First-principles data

compound, space group, system, theory, remark, result
dimolybdenum carbide, #60, "ζ-Fe2N type, a < c < b, (100)[001] shear, other stresses relaxed", r²SCAN, -, elastic strain energy per atom at a shear strain of 1.4% 1.3 meV atom⁻¹; elastic strain energy per atom at a shear strain of 3.5% 8.4 meV atom⁻¹; elastic strain energy per atom at a shear strain of 7% 32.9 meV atom⁻¹; elastic strain energy per atom at a shear strain of 10.5% 71.7 meV atom⁻¹; elastic strain energy per atom at a shear strain of 14% 122.0 meV atom⁻¹; elastic strain energy per atom at a shear strain of 15.8% 150.1 meV atom⁻¹
Ni3Sn4, C2/m, "Ni3Sn4-type structure, axes b < c < a, β = 105°, in shear on (010) along [001], other stresses relaxed", r²SCAN, -, elastic strain energy per atom at a shear strain of 1.4% 0.7 meV atom⁻¹; elastic strain energy per atom at a shear strain of 3.5% 4.1 meV atom⁻¹; elastic strain energy per atom at a shear strain of 7% 15.9 meV atom⁻¹; elastic strain energy per atom at a shear strain of 10.5% 34.9 meV atom⁻¹; elastic strain energy per atom at a shear strain of 14% 60.1 meV atom⁻¹; elastic strain energy per atom at a shear strain of 17.5% 89.9 meV atom⁻¹
zirconium nitride, #225, under [100] uniaxial compressive stress, r²SCAN, -, strain energy at 0.8% compressive strain 1.3 meV atom⁻¹; strain energy at 2% compressive strain 8.2 meV atom⁻¹; strain energy at 4% compressive strain 35.7 meV atom⁻¹; strain energy at 6% compressive strain 88.3 meV atom⁻¹; strain energy at 8% compressive strain 172.1 meV atom⁻¹; strain energy at 10% compressive strain 293.9 meV atom⁻¹
TiSi2, P6222, "C40 structure, in tension along [0001], other stresses relaxed", r²SCAN, -, deformation energy ΔE at 1% strain in tension 1.7 meV atom⁻¹; deformation energy ΔE at 2.5% strain in tension 10.5 meV atom⁻¹; deformation energy ΔE at 5% strain in tension 39.7 meV atom⁻¹; deformation energy ΔE at 7.5% strain in tension 84.0 meV atom⁻¹; deformation energy ΔE at 10% strain in tension 140.1 meV atom⁻¹
germanium telluride, #160, "polar rhombohedral structure, [10-11] uniaxial tension, remaining stresses fully relaxed", r²SCAN, -, deformation energy ΔE at 13.8% strain in tension 26.4 meV atom⁻¹; deformation energy ΔE at 15% strain in tension 29.9 meV atom⁻¹; deformation energy ΔE at 17.5% strain in tension 36.3 meV atom⁻¹
platinum cobalt oxide, #166, "delafossite structure, in shear on (0001) along [0-110], other stresses relaxed", r²SCAN, "run without spin, though a magnetic state lies lower at the highest stress", elastic strain energy per atom at a shear strain of 1.4% 0.5 meV atom⁻¹; elastic strain energy per atom at a shear strain of 3.5% 3.3 meV atom⁻¹; elastic strain energy per atom at a shear strain of 7% 13.4 meV atom⁻¹; elastic strain energy per atom at a shear strain of 10.5% 30.6 meV atom⁻¹; elastic strain energy per atom at a shear strain of 14% 55.3 meV atom⁻¹; elastic strain energy per atom at a shear strain of 17.5% 88.0 meV atom⁻¹
SiC, F-43m, "in tension along [210], other stresses relaxed", r²SCAN, -, deformation energy ΔE at 1% strain in tension 1.4 meV atom⁻¹; deformation energy ΔE at 2.5% strain in tension 8.4 meV atom⁻¹; deformation energy ΔE at 5% strain in tension 33.1 meV atom⁻¹; deformation energy ΔE at 7.5% strain in tension 72.6 meV atom⁻¹; deformation energy ΔE at 10% strain in tension 125.4 meV atom⁻¹; deformation energy ΔE at 12.5% strain in tension 189.4 meV atom⁻¹
zirconium, #194, "shear plane (10-10), shear direction [-12-10], remaining stresses zero", r²SCAN, -, elastic strain energy per atom at a shear strain of 1.4% 0.6 meV atom⁻¹; elastic strain energy per atom at a shear strain of 3.5% 3.9 meV atom⁻¹; elastic strain energy per atom at a shear strain of 5.2% 8.8 meV atom⁻¹; elastic strain energy per atom at a shear strain of 6.1% 11.8 meV atom⁻¹; elastic strain energy per atom at a shear strain of 7% 15.3 meV atom⁻¹; elastic strain energy per atom at a shear strain of 7.9% 19.0 meV atom⁻¹
zinc telluride, #216, "under uniaxial tension along [100], all other stress components relaxed", r²SCAN, -, deformation energy ΔE at 15% strain in tension 96.3 meV atom⁻¹; deformation energy ΔE at 17.5% strain in tension 131.2 meV atom⁻¹; deformation energy ΔE at 20% strain in tension 171.1 meV atom⁻¹; deformation energy ΔE at 22.5% strain in tension 215.8 meV atom⁻¹; deformation energy ΔE at 25% strain in tension 264.8 meV atom⁻¹; deformation energy ΔE at 27.5% strain in tension 317.8 meV atom⁻¹
LiF, Fm-3m, "in shear on (110) along [1-10], other stresses relaxed", r²SCAN, past the first instability in r2SCAN, elastic strain energy per atom at a shear strain of 14% 21.1 meV atom⁻¹; elastic strain energy per atom at a shear strain of 17.5% 31.5 meV atom⁻¹; elastic strain energy per atom at a shear strain of 21% 42.8 meV atom⁻¹; elastic strain energy per atom at a shear strain of 24.5% 54.5 meV atom⁻¹; elastic strain energy per atom at a shear strain of 28% 66.3 meV atom⁻¹; elastic strain energy per atom at a shear strain of 31.5% 77.9 meV atom⁻¹
pentamolybdenum trisilicide, #140, "W5Si3 prototype, fully relaxed shear in the (010)[001] slip system", r²SCAN, -, elastic strain energy per atom at a shear strain of 21% 188.9 meV atom⁻¹; elastic strain energy per atom at a shear strain of 24.5% 240.9 meV atom⁻¹; elastic strain energy per atom at a shear strain of 28% 293.4 meV atom⁻¹; elastic strain energy per atom at a shear strain of 31.5% 343.1 meV atom⁻¹
indium phosphide, #186, "wurtzite phase, under uniaxial tensile stress in the [10-10] direction", r²SCAN, -, deformation energy ΔE at 1% strain in tension 0.7 meV atom⁻¹; deformation energy ΔE at 2.5% strain in tension 4.6 meV atom⁻¹; deformation energy ΔE at 5% strain in tension 18.2 meV atom⁻¹; deformation energy ΔE at 7.5% strain in tension 40.2 meV atom⁻¹; deformation energy ΔE at 10% strain in tension 69.8 meV atom⁻¹; deformation energy ΔE at 12.5% strain in tension 106.0 meV atom⁻¹
WC, P-6m2, "WC-type structure, in shear on (11-20) along [0001], other stresses relaxed", r²SCAN, -, elastic strain energy per atom at a shear strain of 21% 370.1 meV atom⁻¹; elastic strain energy per atom at a shear strain of 24.5% 466.3 meV atom⁻¹; elastic strain energy per atom at a shear strain of 28% 558.1 meV atom⁻¹
Mo3Al, #223, "Cr3Si prototype, fully relaxed shear in the (001)[110] slip system", r²SCAN, -, elastic strain energy per atom at a shear strain of 1.4% 1.0 meV atom⁻¹; elastic strain energy per atom at a shear strain of 3.5% 6.4 meV atom⁻¹; elastic strain energy per atom at a shear strain of 7% 25.5 meV atom⁻¹; elastic strain energy per atom at a shear strain of 10.5% 56.9 meV atom⁻¹; elastic strain energy per atom at a shear strain of 14% 99.6 meV atom⁻¹; elastic strain energy per atom at a shear strain of 17.5% 152.5 meV atom⁻¹
aluminum arsenide, #216, under [110] uniaxial compressive stress, r²SCAN, -, strain energy at 0.8% compressive strain 0.5 meV atom⁻¹; strain energy at 2% compressive strain 3.5 meV atom⁻¹; strain energy at 4% compressive strain 14.4 meV atom⁻¹; strain energy at 6% compressive strain 33.7 meV atom⁻¹; strain energy at 8% compressive strain 62.3 meV atom⁻¹; strain energy at 10% compressive strain 101.1 meV atom⁻¹
AlSb, F-43m, "in tension along [100], other stresses relaxed", r²SCAN, -, deformation energy ΔE at 1% strain in tension 0.6 meV atom⁻¹; deformation energy ΔE at 2.5% strain in tension 3.6 meV atom⁻¹; deformation energy ΔE at 5% strain in tension 14.4 meV atom⁻¹; deformation energy ΔE at 7.5% strain in tension 32.7 meV atom⁻¹; deformation energy ΔE at 10% strain in tension 58.7 meV atom⁻¹; deformation energy ΔE at 12.5% strain in tension 92.2 meV atom⁻¹